AlSb (F-43m) with Si on 3.12% of the Sb sites (5.4×10²⁰ cm⁻³), periodic array of neutral dopants, at the undoped r2SCAN+rVV10 lattice, no spin-orbit coupling by HSE06 on r2SCAN geometries (remark: this method missed its lab check) -> hole optical mass from rigid-band filling of the pure host to the same carrier concentration 0.413 m_e, rigid-band unscreened plasma energy of the pristine host at equal hole density 1.34 eV
zinc-blende SiC (3C, F-43m) containing 7.6×10²⁰ B atoms/cm³ in place of 1.56% of the Si atoms, without spin-orbit coupling, periodic arrangement of neutral dopant atoms, undoped bulk r2SCAN cell dimensions by r2SCAN (remark: the same calculation in HSE06 missed its lab check) -> hole optical mass from rigid-band filling of the pure host to the same carrier concentration 0.688 m_e, rigid-band unscreened plasma energy of the pristine host at equal hole density 1.23 eV
Se-site-doped 2H-WSe₂ (P63/mmc) with an atomic ratio Cl/(Se + Cl) of 2.08% (6.7×10²⁰ cm⁻³), bulk layered structure, periodically repeated neutral impurities, r2SCAN+rVV10 lattice of the pure host, spin-orbit coupling not included by r2SCAN on r2SCAN+rVV10 geometries (remark: the same calculation in HSE06 missed its lab check; the sampled k-points may miss some valleys) -> optical effective mass of the undoped host with the same number of electrons added in a jellium background 0.571 m_e, unscreened free-carrier plasma energy of the undoped crystal with as many electrons and a uniform neutralising background 1.27 eV
Te-site-doped 2H-MoTe₂ (P63/mmc) with an atomic ratio Sb/(Te + Sb) of 2.08% (5.4×10²⁰ cm⁻³), bulk layered structure, periodically repeated neutral impurities, r2SCAN+rVV10 lattice of the pure host, spin-orbit coupling not included by HSE06 on r2SCAN+rVV10 geometries (remark: this method missed its lab check) -> hole optical mass from rigid-band filling of the pure host to the same carrier concentration 1.12 m_e, rigid-band unscreened plasma energy of the pristine host at equal hole density 0.814 eV
BP (F-43m) at a substitutional Se doping level of 6.7×10²⁰ cm⁻³ (P-site dopant fraction x = 1.56%), without spin-orbit coupling, periodic arrangement of neutral dopant atoms, undoped bulk r2SCAN cell dimensions by LAK on r2SCAN geometries (remark: the same calculation in HSE06 missed its lab check) -> optical effective mass m*_opt from rigidly filling the undoped host's conduction band with as many electrons 0.378 m_e, rigid-band unscreened plasma energy of the pristine host at equal electron density 1.56 eV
anatase TiO2 (I41/amd) with H on 1.56% of the O sites (9.1×10²⁰ cm⁻³), periodic array of neutral dopants, at the undoped r2SCAN lattice, no spin-orbit coupling by LAK on r2SCAN geometries (remark: the same calculation in HSE06 missed its lab check) -> optical effective mass m*_opt from rigidly filling the undoped host's conduction band with as many electrons 0.905 m_e, rigid-band unscreened plasma energy of the pristine host at equal electron density 1.18 eV
Si₃Ge (space group P-4m2) with substitutional P occupying 1.04% of the Si sublattice (3.8×10²⁰ atoms/cm³), ordered alloy, periodic array of neutral dopants, site next to 4 Si, undoped r2SCAN lattice, site symmetry -42m, no SOC by TASK on r2SCAN geometries (remark: the same calculation in HSE06 missed its lab check; another form is close in energy, and other methods may prefer it) -> optical effective mass m*_opt from rigidly filling the undoped host's conduction band with as many electrons 0.433 m_e, rigid-band unscreened plasma energy of the pristine host at equal electron density 1.10 eV
AlP (F-43m) with Si on 3.12% of the Al sites (7.6×10²⁰ cm⁻³), periodic array of neutral dopants, at the undoped r2SCAN lattice, no spin-orbit coupling by TASK on r2SCAN geometries (remark: the same calculation in HSE06 missed its lab check) -> optical effective mass m*_opt from rigidly filling the undoped host's conduction band with as many electrons 0.405 m_e, rigid-band unscreened plasma energy of the pristine host at equal electron density 1.61 eV
cubic BN (F-43m) with Sn on 6.25% of the B sites (5.3×10²¹ cm⁻³), periodic array of neutral dopants, at the undoped r2SCAN lattice, no spin-orbit coupling by TASK on r2SCAN geometries (remark: the same calculation in HSE06 missed its lab check) -> optical effective mass m*_opt from rigidly filling the undoped host's conduction band with as many electrons 0.456 m_e, rigid-band unscreened plasma energy of the pristine host at equal electron density 4.01 eV
InAlP2 (P-4m2) with Zn on 12.5% of the In sites (1.4×10²¹ cm⁻³), ordered alloy, periodic array of neutral dopants, at the undoped r2SCAN lattice, no spin-orbit coupling by LAK on r2SCAN geometries (remark: the same calculation in HSE06 missed its lab check) -> hole optical mass from rigid-band filling of the pure host to the same carrier concentration 0.733 m_e, rigid-band unscreened plasma energy of the pristine host at equal hole density 1.60 eV
BP (F-43m) with S on 1.56% of the P sites (6.7×10²⁰ cm⁻³), periodic array of neutral dopants, at the undoped r2SCAN lattice, no spin-orbit coupling by TASK on r2SCAN geometries (remark: the same calculation in HSE06 missed its lab check) -> optical effective mass m*_opt from rigidly filling the undoped host's conduction band with as many electrons 0.352 m_e, rigid-band unscreened plasma energy of the pristine host at equal electron density 1.62 eV
GaAlAs₂ (P-4m2) doped with silicon to 6.8×10²⁰ cm⁻³ (6.25% of the aluminum sites), chemically ordered alloy, periodic neutral impurities, r2SCAN lattice of the undoped host, spin-orbit coupling neglected by TASK on r2SCAN geometries (remark: the same calculation in HSE06 missed its lab check) -> optical effective mass m*_opt from rigidly filling the undoped host's conduction band with as many electrons 0.337 m_e, rigid-band unscreened plasma energy of the pristine host at equal electron density 1.67 eV
GaP (F-43m) at a substitutional Se doping level of 7.7×10²⁰ cm⁻³ (P-site dopant fraction x = 3.12%), without spin-orbit coupling, periodic arrangement of neutral dopant atoms, undoped bulk r2SCAN cell dimensions by LAK on r2SCAN geometries (remark: the same calculation in HSE06 missed its lab check) -> optical effective mass m*_opt from rigidly filling the undoped host's conduction band with as many electrons 0.443 m_e, rigid-band unscreened plasma energy of the pristine host at equal electron density 1.55 eV
cubic SrTiO3 (Pm-3m) with Nb on 6.25% of the Ti sites (1.0×10²¹ cm⁻³), periodic array of neutral dopants, at the undoped r2SCAN lattice, no spin-orbit coupling by HSE06 on r2SCAN geometries (remark: this method missed its lab check; forms that distort the whole host were lower) -> optical effective mass m*_opt from rigidly filling the undoped host's conduction band with as many electrons 0.692 m_e, rigid-band unscreened plasma energy of the pristine host at equal electron density 1.45 eV
BP (F-43m) at 6.25% S occupancy of the P site (2.7×10²¹ S atoms per cm³), without spin-orbit coupling, periodic arrangement of neutral dopant atoms, undoped bulk r2SCAN cell dimensions by LAK on r2SCAN geometries (remark: the same calculation in HSE06 missed its lab check) -> optical effective mass m*_opt from rigidly filling the undoped host's conduction band with as many electrons 0.452 m_e, rigid-band unscreened plasma energy of the pristine host at equal electron density 2.86 eV
2H-WS2 (P63/mmc) with Sb on 2.08% of the S sites (7.7×10²⁰ cm⁻³), bulk layered crystal, periodic array of neutral dopants, at the undoped r2SCAN+rVV10 lattice, no spin-orbit coupling by TASK on r2SCAN+rVV10 geometries (remark: the same calculation in HSE06 missed its lab check) -> hole optical mass from rigid-band filling of the pure host to the same carrier concentration 0.760 m_e, rigid-band unscreened plasma energy of the pristine host at equal hole density 1.18 eV
SiGe (F-43m) at 6.25% Cd occupancy of the Ge site (1.5×10²¹ Cd atoms per cm³), chemically ordered alloy, periodic neutral impurities, r2SCAN lattice of the undoped host, spin-orbit coupling neglected by LAK on r2SCAN geometries (remark: the same calculation in HSE06 missed its lab check) -> hole optical mass from rigid-band filling of the pure host to the same carrier concentration 0.405 m_e, rigid-band unscreened plasma energy of the pristine host at equal hole density 3.16 eV
AlP (F-43m) at 6.25% Si occupancy of the Al site (1.5×10²¹ Si atoms per cm³), without spin-orbit coupling, periodic arrangement of neutral dopant atoms, undoped bulk r2SCAN cell dimensions by r2SCAN (remark: the same calculation in HSE06 missed its lab check) -> optical effective mass m*_opt from rigidly filling the undoped host's conduction band with as many electrons 0.458 m_e, rigid-band unscreened plasma energy of the pristine host at equal electron density 2.14 eV
AlAs (F-43m) at 6.25% C occupancy of the As site (1.4×10²¹ C atoms per cm³), without spin-orbit coupling, periodic arrangement of neutral dopant atoms, undoped bulk r2SCAN cell dimensions by r2SCAN (remark: the same calculation in HSE06 missed its lab check) -> hole optical mass from rigid-band filling of the pure host to the same carrier concentration 0.578 m_e, rigid-band unscreened plasma energy of the pristine host at equal hole density 1.80 eV